Within PBEsol, FrCuO (space group Cmcm) is found to have a wavenumber of the lowest-lying optical phonon at the Brillouin zone centre (negative if imaginary) of 34.09 cm⁻¹.
A neutral H interstitial in Lu2GeSiO7 (space group Cm) (33-atom cell, from the pure elements) was studied in PBEsol+D3(BJ) (remark: doubtful: it includes the strain energy of another functional's geometry), where its ΔEf equals 1.85 eV.
Within MS-PBEl, CuNb6P2 (space group P-62m) is found to have a computed band gap Eg of 0.00 eV.
The neutral V_Se defect (site 3 of 3) in Nb2PtSe6 (space group C2/m) (27-atom cell) was studied in rMS-RPBEl, where its density of electronic states g(E) within roughly 0.4 eV on either side of the Fermi level equals 0.306 states/eV per atom.
Within PET-OMAD-S+D3(BJ) (machine-learned potential), Ag4I8K2LiNa (space group P222) is found to have an ω_max(Γ) of the simulation cell of 285.4 cm⁻¹.
The neutral Ni_Ga defect in BiGaNi5 (space group P4/mmm) (28-atom cell, from the pure elements) was studied in PBEsol, where its ΔEf equals 1.69 eV.
Within r²SCAN, a neutral Pd vacancy in YRhPdIn (space group F-43m) (32-atom cell) is found to have a density of electronic states g(E) within roughly 0.4 eV on either side of the Fermi level of 0.572 states/eV per atom.
Ga2Ti2Y (100) (space group I4/mmm) (8.0 Å film) was studied in HISS, where its net spin moment equals 0.68 Bohr magnetons per atom.